Simulation summary

formula & symmetry & system & functional & remark & result \\
\hline
alpha-Al2O3 & No. 167 & C(Al) defect, N↑ − N↓ equivalent to 2 μB at q = +3 and 1 μB at q = +2 & r2SCAN & one charge would lose its carrier to a band; this method missed its lab check & transition level ε(3+/2+) measured from the VBM -0.32 eV; transition level ε(3+/2+) measured down from the CBM 7.48 eV \\
ordered Hf0.5Zr0.5O2 & No. 7 & Rh(Hf) defect, total magnetic moment 0 μB for q = -3 and 1 μB for q = -4, metastable configuration at q = -3 & r2SCAN & it has rearranged away from the named sites; one charge is never the lowest (negative U); this method missed its lab check & transition level ε(3-/4-) measured from the VBM 3.81 eV; transition level ε(3-/4-) measured down from the CBM 0.65 eV \\
monoclinic HfO2 & - & Fe(i) defect, N↑ − N↓ equivalent to 3 μB at q = +3 and 4 μB at q = +2 & HISS & this method missed its lab check & transition level ε(3+/2+) measured from the VBM 2.12 eV; transition level ε(3+/2+) measured down from the CBM 4.46 eV \\
GaN & - & As(N)–P(N) pair, lowest-energy configuration for each charge state & HSE06 & not checked against measurements & transition level ε(1+/0) measured from the VBM 1.13 eV; pressure coefficient of ε(+1/0) − EV 6 meV/GPa; ∂(E_CBM − ε(+1/0))/∂P 32 meV/GPa \\